{"formula": "monoclinic Ca2La2Pd2CuAg", "sg": "Cm", "xc": "r²SCAN", "cell length a [Å]": 8.086, "b [Å]": 8.903, "c [Å]": 5.981, "ρ [g/cm³]": 6.085, "mean distance to the closest neighbouring atom [Å]": 2.908, "conventional-cell β [deg]": 109.8}
{"formula": "tetragonal Fe3CoPdNi", "sg": "P4mm", "xc": "GGA-PBEsol", "cell length a [Å]": 2.958, "c [Å]": 8.092, "ρ [g/cm³]": 9.183, "mean distance to the closest neighbouring atom [Å]": 2.453}
{"formula": "cubic Li2MgSi", "sg": "F-43m", "xc": "r²SCAN", "cell length a [Å]": 6.341, "ρ [g/cm³]": 1.727, "mean distance to the closest neighbouring atom [Å]": 2.746}
{"formula": "trigonal TiZr3S4Se4", "sg": "P3m1", "case": "uniaxial strain ∥ [1-100]: -1%", "xc": "HSE06+D3", "cell length a [Å]": 7.263, "c [Å]": 6.119, "ρ [g/cm³]": 4.520, "mean distance to the closest neighbouring atom [Å]": 2.522, "shortest bond length from S to its first coordination sphere [Å]": 2.443, "first-shell S bond distance (max.) [Å]": 2.540}
{"formula": "orthorhombic Mg3MoN4", "sg": "Pmn2_1", "xc": "HSE", "cell length a [Å]": 6.711, "b [Å]": 5.804, "c [Å]": 5.224, "ρ [g/cm³]": 3.671, "mean distance to the closest neighbouring atom [Å]": 1.928, "shortest bond length from Mo to its first coordination sphere [Å]": 1.831}
{"formula": "hexagonal ZrRuSi", "sg": "P-62m", "case": "uniaxial strain ∥ [11-20]: +1.5%", "expt.": "unstrained ZrRuSi (Fe2P type, P-62m): a = 6.684, c = 3.672 Å (298 K)", "xc": "r²SCAN", "cell length a [Å]": 6.692, "c [Å]": 3.675, "ρ [g/cm³]": 7.635, "mean distance to the closest neighbouring atom [Å]": 2.577, "shortest bond length from Zr to its first coordination sphere [Å]": 2.728, "first-shell Zr bond distance (max.) [Å]": 3.055}
{"formula": "rhombohedral InGa6N4As3", "sg": "R3m", "case": "(0001)-plane biaxial strain: -0.5%", "xc": "r²SCAN", "cell length a [Å]": 3.564, "c [Å]": 62.60, "ρ [g/cm³]": 5.888, "mean distance to the closest neighbouring atom [Å]": 2.067, "shortest bond length from As to its first coordination sphere [Å]": 2.325, "first-shell As bond distance (max.) [Å]": 2.624}
{"formula": "Be8HfZr3", "sg": "Fmmm", "xc": "r²SCAN", "cell length a [Å]": 6.459, "b [Å]": 7.612, "c [Å]": 13.18, "ρ [g/cm³]": 5.375, "mean distance to the closest neighbouring atom [Å]": 2.364}